Computed values

transition-state theory with Eckart tunneling on r2SCAN-D4//ωB97X-D3(BJ) run on gas-phase formation of IrH(acac)(NH2)(CO) from Ir(acac)(CO) and NH3 via oxidative addition, acac: acetylacetonate (remark: the same calculation in ωB97M-V missed its lab check on rates; in ωB97M-V at 300 °C it's limited by collisions, so only an upper bound; overstated, as the saddle lies below the reactants; may be far slower at low pressure; the pair may be trapped as a complex) finished: common logarithm of the high-pressure limiting rate coefficient in cm³ molecule⁻¹ s⁻¹ at 100 °C = -9.3, common logarithm of the high-pressure limiting rate coefficient in cm³ molecule⁻¹ s⁻¹ at 200 °C = -9.2, common logarithm of the high-pressure limiting rate coefficient in cm³ molecule⁻¹ s⁻¹ at 300 °C = -9.2, common logarithm of the high-pressure limiting rate coefficient in cm³ molecule⁻¹ s⁻¹ at 400 °C = -9.1
transition-state theory with Eckart tunneling on r2SCAN-D4//ωB97X-D3(BJ) run on gas-phase abstraction Ir(EtCp)(chd) + H → Ir(cyclo[C(CH2CH2)CHCHCHCH])(chd) + H2, chd: 1,3-cyclohexadiene (remark: not checked against measurements) finished: common logarithm of the high-pressure limiting rate coefficient in cm³ molecule⁻¹ s⁻¹ at 100 °C = -12.3, common logarithm of the high-pressure limiting rate coefficient in cm³ molecule⁻¹ s⁻¹ at 200 °C = -12.0, common logarithm of the high-pressure limiting rate coefficient in cm³ molecule⁻¹ s⁻¹ at 300 °C = -11.8, common logarithm of the high-pressure limiting rate coefficient in cm³ molecule⁻¹ s⁻¹ at 400 °C = -11.6